Calculated properties

Mg2 Pt9 Zr1 (P4/mmm) / DFT-r2SCAN / number of 4d electrons per zirconium atom in filled states: 3.0 / DOS-weighted average of E − E_F over occupied Zr 4d states: -3.66 eV / number of 5d electrons per platinum atom in filled states: 9.0 / DOS-weighted average of E − E_F over occupied Pt 5d states: -3.37 eV
Au4 Ba2 Bi3 Sn1 (P-4m2) / r²SCAN+rVV10 / number of 5p electrons per tin atom in filled states: 3.0 / DOS-weighted average of E − E_F over occupied Sn 5p states: -2.83 eV / number of 6s electrons per bismuth atom in filled states: 1.9 / DOS-weighted average of E − E_F over occupied Bi 6s states: -11.21 eV / number of 6p electrons per bismuth atom in filled states: 3.8 / DOS-weighted average of E − E_F over occupied Bi 6p states: -3.12 eV
HfVMn (Amm2) / DFT-r2SCAN / number of 5d electrons per hafnium atom in filled states: 3.2 / DOS-weighted average of E − E_F over occupied Hf 5d states: -1.62 eV / number of 3d electrons per vanadium atom in filled states: 4.0 / DOS-weighted average of E − E_F over occupied V 3d states: -1.33 eV / number of 3d electrons per manganese atom in filled states: 5.8 / DOS-weighted average of E − E_F over occupied Mn 3d states: -2.16 eV
Ca1 Mg6 Ni1 O8 (P4/mmm) / r²SCAN+U / number of 3d electrons per nickel atom in filled states: 8.2 / normalized first moment of the occupied Ni 3d projected density of states about the VBM: -2.51 eV / number of 2p electrons per oxygen atom in filled states: 5.5 / normalized first moment of the occupied O 2p projected density of states about the VBM: -2.46 eV
B6 Nb3 W2 (Cmmm) / DFT-r2SCAN / number of 4d electrons per niobium atom in filled states: 4.1 / DOS-weighted average of E − E_F over occupied Nb 4d states: -3.97 eV / number of 5d electrons per tungsten atom in filled states: 4.9 / DOS-weighted average of E − E_F over occupied W 5d states: -3.94 eV / number of 2p electrons per boron atom in filled states: 2.5 / DOS-weighted average of E − E_F over occupied B 2p states: -5.57 eV
Cu2 Fe1 S8 Ti3 (R-3m) / DFT-r2SCAN / number of 3d electrons per copper atom in filled states: 9.6 / DOS-weighted average of E − E_F over occupied Cu 3d states: -2.57 eV / number of 3d electrons per iron atom in filled states: 6.2 / DOS-weighted average of E − E_F over occupied Fe 3d states: -4.14 eV / number of 3d electrons per titanium atom in filled states: 2.6 / DOS-weighted average of E − E_F over occupied Ti 3d states: -3.48 eV
Bi1 Cs1 F4 (Cmcm) / DFT-r2SCAN / number of 5p electrons per cesium atom in filled states: 6.0 / normalized first moment of the occupied Cs 5p projected density of states about the VBM: -6.56 eV / number of 6s electrons per bismuth atom in filled states: 1.8 / normalized first moment of the occupied Bi 6s projected density of states about the VBM: -7.88 eV / number of 6p electrons per bismuth atom in filled states: 1.0 / normalized first moment of the occupied Bi 6p projected density of states about the VBM: -4.64 eV
Zn5In (Cmmm) / DFT-r2SCAN / number of 3d electrons per zinc atom in filled states: 10 / DOS-weighted average of E − E_F over occupied Zn 3d states: -7.80 eV / number of 5s electrons per indium atom in filled states: 1.6 / DOS-weighted average of E − E_F over occupied In 5s states: -5.96 eV / number of 5p electrons per indium atom in filled states: 3.3 / DOS-weighted average of E − E_F over occupied In 5p states: -3.97 eV
BiInS3 (P21/m) / r²SCAN+rVV10 / number of 6s electrons per bismuth atom in filled states: 1.9 / normalized first moment of the occupied Bi 6s projected density of states about the VBM: -9.88 eV / number of 6p electrons per bismuth atom in filled states: 2.2 / number of 5s electrons per indium atom in filled states: 0.9 / normalized first moment of the occupied In 5s projected density of states about the VBM: -5.91 eV / number of 5p electrons per indium atom in filled states: 1.6
Ir1 Li1 (P-6m2) / DFT-r2SCAN / number of 5d electrons per iridium atom in filled states: 8.1 / DOS-weighted average of E − E_F over occupied Ir 5d states: -2.90 eV
Co2 Ga1 Hf2 (Immm) / DFT-r2SCAN / number of 4p electrons per gallium atom in filled states: 2.6 / DOS-weighted average of E − E_F over occupied Ga 4p states: -3.32 eV
ordered AgTe0.5S1.5 (Cc) / DFT-r2SCAN / number of 4d electrons per silver atom in filled states: 9.8 / normalized first moment of the occupied Ag 4d projected density of states about the VBM: -3.00 eV / number of 5s electrons per tellurium atom in filled states: 1.8 / normalized first moment of the occupied Te 5s projected density of states about the VBM: -12.05 eV / number of 5p electrons per tellurium atom in filled states: 3.2 / number of 3p electrons per sulfur atom in filled states: 4.7
Cu1 In7 La2 (P4mm) / DFT-r2SCAN / number of 5s electrons per indium atom in filled states: 1.1 / DOS-weighted average of E − E_F over occupied In 5s states: -6.07 eV / number of 5p electrons per indium atom in filled states: 2.1 / DOS-weighted average of E − E_F over occupied In 5p states: -3.31 eV
Mg5 Ni6 Si1 (Immm) / DFT-r2SCAN / number of 3d electrons per nickel atom in filled states: 9.1 / DOS-weighted average of E − E_F over occupied Ni 3d states: -1.84 eV / number of 3p electrons per silicon atom in filled states: 3.5 / DOS-weighted average of E − E_F over occupied Si 3p states: -4.40 eV
As1 La1 Ni1 (I41md) / DFT-r2SCAN / number of 5d electrons per lanthanum atom in filled states: 2.1 / number of 4f electrons per lanthanum atom in filled states: 0.2 / DOS-weighted average of E − E_F over occupied La 4f states: -1.80 eV / number of 3d electrons per nickel atom in filled states: 8.9 / DOS-weighted average of E − E_F over occupied Ni 3d states: -1.73 eV / number of 4s electrons per arsenic atom in filled states: 1.5
La1 Se3 Tl1 Zn1 (Cmcm) / r²SCAN+rVV10 / number of 6s electrons per thallium atom in filled states: 1.9 / normalized first moment of the occupied Tl 6s projected density of states about the VBM: -4.16 eV / number of 6p electrons per thallium atom in filled states: 0.9 / number of 5d electrons per lanthanum atom in filled states: 1.8 / number of 4f electrons per lanthanum atom in filled states: 0.2 / normalized first moment of the occupied La 4f projected density of states about the VBM: -1.11 eV
C12H10CuN6S2 (C2/c) / r²SCAN+rVV10 / number of 1s electrons per hydrogen atom in filled states: 0.6 / normalized first moment of the occupied H 1s projected density of states about the VBM: -7.01 eV / number of 3p electrons per sulfur atom in filled states: 4.3 / normalized first moment of the occupied S 3p projected density of states about the VBM: -2.48 eV
Ti2CrIr (P4/mmm) / DFT-r2SCAN / number of 3d electrons per titanium atom in filled states: 2.9 / DOS-weighted average of E − E_F over occupied Ti 3d states: -2.10 eV / number of 3d electrons per chromium atom in filled states: 5.2 / DOS-weighted average of E − E_F over occupied Cr 3d states: -1.55 eV / number of 5d electrons per iridium atom in filled states: 8.0 / DOS-weighted average of E − E_F over occupied Ir 5d states: -3.69 eV
LaPtAl5 (P4/mmm) / DFT-r2SCAN / number of 3p electrons per aluminum atom in filled states: 2.0 / DOS-weighted average of E − E_F over occupied Al 3p states: -3.57 eV
Ag2 Ba2 F2 S1 Te1 (P4mm) / DFT-r2SCAN / number of 4d electrons per silver atom in filled states: 9.9 / normalized first moment of the occupied Ag 4d projected density of states about the VBM: -3.78 eV / number of 5p electrons per barium atom in filled states: 6.0 / normalized first moment of the occupied Ba 5p projected density of states about the VBM: -12.77 eV / number of 5s electrons per tellurium atom in filled states: 1.8 / normalized first moment of the occupied Te 5s projected density of states about the VBM: -10.69 eV
Au1 Cs1 Se2 (Cmcm) / r²SCAN+rVV10 / number of 5p electrons per cesium atom in filled states: 6.0 / normalized first moment of the occupied Cs 5p projected density of states about the VBM: -8.13 eV / number of 5d electrons per gold atom in filled states: 9.2 / normalized first moment of the occupied Au 5d projected density of states about the VBM: -4.29 eV / number of 4p electrons per selenium atom in filled states: 4.7 / normalized first moment of the occupied Se 4p projected density of states about the VBM: -1.94 eV
Cu2 Gd1 O2 S2 Y1 (P4mm) / DFT-r2SCAN / number of 3d electrons per copper atom in filled states: 9.8 / normalized first moment of the occupied Cu 3d projected density of states about the VBM: -2.11 eV / number of 2p electrons per oxygen atom in filled states: 4.8 / normalized first moment of the occupied O 2p projected density of states about the VBM: -3.79 eV / number of 3p electrons per sulfur atom in filled states: 4.9 / normalized first moment of the occupied S 3p projected density of states about the VBM: -3.91 eV
C16H12BrNO (P-1) / r²SCAN+rVV10 / number of 2p electrons per nitrogen atom in filled states: 3.7 / normalized first moment of the occupied N 2p projected density of states about the VBM: -6.38 eV / number of 4p electrons per bromine atom in filled states: 5.0 / normalized first moment of the occupied Br 4p projected density of states about the VBM: -2.84 eV
Au2 Ni4 Sn7 (C2/m) / DFT-r2SCAN / number of 3d electrons per nickel atom in filled states: 8.9 / DOS-weighted average of E − E_F over occupied Ni 3d states: -2.11 eV / number of 5d electrons per gold atom in filled states: 9.6 / DOS-weighted average of E − E_F over occupied Au 5d states: -4.98 eV / number of 5s electrons per tin atom in filled states: 1.5 / DOS-weighted average of E − E_F over occupied Sn 5s states: -7.68 eV
Ba2Mg15Al2 (R-3m) / DFT-r2SCAN / number of 5p electrons per barium atom in filled states: 6.0 / DOS-weighted average of E − E_F over occupied Ba 5p states: -13.74 eV / number of 3p electrons per aluminum atom in filled states: 3.3 / DOS-weighted average of E − E_F over occupied Al 3p states: -2.30 eV
MgVO(AsO4) (P212121) / DFT-r2SCAN / number of 3d electrons per vanadium atom in filled states: 3.2 / normalized first moment of the occupied V 3d projected density of states about the VBM: -2.50 eV / number of 4s electrons per arsenic atom in filled states: 0.5 / normalized first moment of the occupied As 4s projected density of states about the VBM: -11.41 eV / number of 4p electrons per arsenic atom in filled states: 1.2 / normalized first moment of the occupied As 4p projected density of states about the VBM: -7.79 eV
Bi5 Ca3 Pd6 (Immm) / DFT-r2SCAN / number of 4d electrons per palladium atom in filled states: 9.4 / DOS-weighted average of E − E_F over occupied Pd 4d states: -2.97 eV / number of 6s electrons per bismuth atom in filled states: 1.8 / DOS-weighted average of E − E_F over occupied Bi 6s states: -11.37 eV / number of 6p electrons per bismuth atom in filled states: 3.7 / DOS-weighted average of E − E_F over occupied Bi 6p states: -3.23 eV
Ca4 Ir1 Sn1 (C2/c) / DFT-r2SCAN / number of 5d electrons per iridium atom in filled states: 8.8 / DOS-weighted average of E − E_F over occupied Ir 5d states: -2.09 eV / number of 5s electrons per tin atom in filled states: 1.7 / DOS-weighted average of E − E_F over occupied Sn 5s states: -7.12 eV / number of 5p electrons per tin atom in filled states: 4.3 / DOS-weighted average of E − E_F over occupied Sn 5p states: -1.62 eV
As2 Ga2 K2 O7 (P-3m1) / DFT-r2SCAN / number of 4s electrons per arsenic atom in filled states: 1.3 / normalized first moment of the occupied As 4s projected density of states about the VBM: -6.58 eV / number of 4p electrons per arsenic atom in filled states: 1.7 / normalized first moment of the occupied As 4p projected density of states about the VBM: -3.23 eV / number of 2p electrons per oxygen atom in filled states: 5.0 / normalized first moment of the occupied O 2p projected density of states about the VBM: -2.37 eV
C15H14O2S (P-1) / r²SCAN+rVV10 / number of 2p electrons per carbon atom in filled states: 2.8 / normalized first moment of the occupied C 2p projected density of states about the VBM: -5.04 eV / number of 1s electrons per hydrogen atom in filled states: 0.6 / normalized first moment of the occupied H 1s projected density of states about the VBM: -5.80 eV / number of 2p electrons per oxygen atom in filled states: 4.6 / normalized first moment of the occupied O 2p projected density of states about the VBM: -4.22 eV
Al2 Pd3 Zn2 (R-3m) / DFT-r2SCAN / number of 4d electrons per palladium atom in filled states: 9.4 / DOS-weighted average of E − E_F over occupied Pd 4d states: -3.85 eV / number of 3d electrons per zinc atom in filled states: 10 / DOS-weighted average of E − E_F over occupied Zn 3d states: -7.23 eV / number of 3p electrons per aluminum atom in filled states: 2.3 / DOS-weighted average of E − E_F over occupied Al 3p states: -3.81 eV
Zr2W2C3 (C2/m) / DFT-r2SCAN / number of 4d electrons per zirconium atom in filled states: 2.9 / DOS-weighted average of E − E_F over occupied Zr 4d states: -3.49 eV / number of 5d electrons per tungsten atom in filled states: 4.8 / DOS-weighted average of E − E_F over occupied W 5d states: -3.71 eV / number of 2p electrons per carbon atom in filled states: 3.3 / DOS-weighted average of E − E_F over occupied C 2p states: -4.51 eV